MoN2 (P63/mmc); DFT-r2SCAN; lowest optical phonon frequency at Γ (imaginary shown as negative): 160.0 cm⁻¹; average κ_L at room temperature: 122.3 W/(m K); in-plane (⊥ c) lattice thermal conductivity at room temperature: 116.3 W/(m K); c-axis lattice thermal conductivity at room temperature: 134.3 W/(m K); orientation-averaged phonon thermal conductivity at room temperature for isotopically pure material: 170.3 W/(m K)
In2GaP3 (I-4m2), -2.25% biaxial strain in the (001) plane, other dimensions held; DD-r2SCANH; theoretical lowest direct bandgap: 1.910 eV
Cu4PdYb (F-43m); DFT-HSE06; E_f: -0.2 eV per atom
Ag4SrAs2 (R-3m); DFT-r2SCAN (remark: without LO-TO splitting); highest optical phonon frequency at Γ: 157 cm⁻¹